DFT results

formula  symmetry  system  method  remark  formation energy [eV]
Ti6ZnGa  P4/mmm  neutral Zn-on-Ti antisite (next to 4 Ga and 8 Ti), 32-atom cell, from the pure elements  MS1  doubtful: it includes the strain energy of another functional's geometry  0.16
Pt2CuGa  I4/mmm, no. 139  neutral V_Cu center, 32 atoms per supercell, pure elements as reference  r2SCAN meta-GGA  -  0.52
MgAu8Al2  P-1, no. 2  neutral V_Au center (13-fold site), 33 atoms per supercell, pure elements as reference  r2SCAN+SOC  doubtful: it includes the strain energy of another functional's geometry  0.57
PtCu6Zn  P4/mmm  neutral Cu vacancy (site 1 of 2), 32-atom cell, from the pure elements  r2SCAN meta-GGA  -  1.07